DFT results

Calculations on a regular Si-O bond near the interface of HfO2/nitrided SiO2 on Si(001) (1.4 Å into the amorphous SiO2 from interface 2, the first interface of SiO2 with HfO2, total charge 0, reaction: Si-O + H2O → Si-OH + H-O) with RPBE + transition-state theory with a kT/h prefactor (remark: one path at one site in one model; the reactants have a lower arrangement; not checked against measurements) yield a log10 kf (kf in s⁻¹, ZPE-corrected) at 125 °C of -0.8 and a log10 kf (kf in s⁻¹, ZPE-corrected) at 400 °C of 5.0.